DFT-PBEsol run on SnSc2 (P63/mmc, #194) finished: elastic constant C33 = 154.2 GPa, elastic constant C44 = 42.08 GPa, Drude plasma energy (mean over directions) = 3.253 eV, Drude plasma energy (in the basal plane) = 2.388 eV, Drude plasma energy (along c) = 4.511 eV, resistivity times mean free path, ρλ (mean over directions) = 11.73 10⁻¹⁶ Ω m²
DFT-PBEsol run on RuMgAs (P4/nmm, #129) finished: elastic constant C33 = 176.4 GPa, elastic constant C44 = 19.47 GPa, Drude plasma energy (mean over directions) = 3.871 eV, Drude plasma energy (in the basal plane) = 4.397 eV, Drude plasma energy (along c) = 2.507 eV, resistivity times mean free path, ρλ (mean over directions) = 13.29 10⁻¹⁶ Ω m²
DFT-PBEsol run on Ga5AgTa2 (P4/mmm, #123) finished: elastic constant C33 = 220.8 GPa, elastic constant C44 = 62.57 GPa, Poisson's ratio (Hill average) = 0.293, longitudinal speed of sound in a polycrystal = 4.610 km/s, transverse speed of sound in a polycrystal = 2.495 km/s, elastic Debye temperature = 328.9 K
hybrid DFT (HSE06) run on Mo4Nb (R-3m, #166) finished: elastic constant C33 = 391.9 GPa, elastic constant C44 = 138.8 GPa, Poisson's ratio (Hill average) = 0.311, longitudinal speed of sound in a polycrystal = 6.486 km/s, transverse speed of sound in a polycrystal = 3.397 km/s, elastic Debye temperature = 450.8 K [measured: Nb0.2Mo0.8 (alloy, bcc, Im-3m): Debye temperature 461 K (calorimetric)]
DFT-PBEsol run on In5RhSc (P4/mmm, #123) finished: elastic constant C33 = 133.7 GPa, elastic constant C44 = 33.24 GPa, Poisson's ratio (Hill average) = 0.319, longitudinal speed of sound in a polycrystal = 4.027 km/s, transverse speed of sound in a polycrystal = 2.075 km/s, elastic Debye temperature = 249.5 K
DFT-PBEsol run on TlRbCs2Cl4 (I4/mmm, #139) finished: elastic constant C33 = 37.40 GPa, elastic constant C44 = 4.01 GPa, highest zone-centre vibration of the computed cell = 137.4 cm⁻¹, Poisson's ratio (Hill average) = 0.311, longitudinal speed of sound in a polycrystal = 2.605 km/s, transverse speed of sound in a polycrystal = 1.363 km/s
DFT-PBEsol run on Ta2V2C3 (R3m) finished: elastic constant C33 = 476.3 GPa, elastic constant C44 = 68.88 GPa, Poisson's ratio (Hill average) = 0.319, longitudinal speed of sound in a polycrystal = 6.305 km/s, transverse speed of sound in a polycrystal = 3.250 km/s, elastic Debye temperature = 488.5 K
hybrid DFT (HSE06) run on LaAuZnSb2 (P3m1) finished: elastic constant C33 = 76.42 GPa, elastic constant C44 = 23.12 GPa, Poisson's ratio (Hill average) = 0.276, longitudinal speed of sound in a polycrystal = 3.570 km/s, transverse speed of sound in a polycrystal = 1.987 km/s, elastic Debye temperature = 217.1 K
DFT-PBEsol run on LiGeP (R3m, #160) finished: elastic constant C33 = 51.09 GPa, elastic constant C44 = 15.10 GPa, Poisson's ratio (Hill average) = 0.242, longitudinal speed of sound in a polycrystal = 4.919 km/s, transverse speed of sound in a polycrystal = 2.871 km/s, elastic Debye temperature = 358.7 K
DFT-PBEsol run on Zn2Rh3Sr (P6/mmm, #191) finished: elastic constant C33 = 246.7 GPa, elastic constant C44 = 63.12 GPa, Drude plasma energy (mean over directions) = 3.457 eV, Drude plasma energy (in the basal plane) = 3.341 eV, Drude plasma energy (along c) = 3.677 eV, resistivity times mean free path, ρλ (mean over directions) = 13.63 10⁻¹⁶ Ω m²
DFT-PBEsol run on ordered In0.25Al0.75As (I4/mmm, #139) finished: elastic constant C33 = 168.4 GPa, elastic constant C44 = 14.47 GPa, Poisson's ratio (Hill average) = 0.356, longitudinal speed of sound in a polycrystal = 4.750 km/s, transverse speed of sound in a polycrystal = 2.246 km/s, elastic Debye temperature = 280.1 K
DFT-PBEsol run on TiTaV2Ge2 (P4mm) finished: elastic constant C33 = 365.8 GPa, elastic constant C44 = 68.92 GPa, Drude plasma energy (mean over directions) = 3.695 eV, Drude plasma energy (in the basal plane) = 3.998 eV, Drude plasma energy (along c) = 2.999 eV, resistivity times mean free path, ρλ (mean over directions) = 15.11 10⁻¹⁶ Ω m²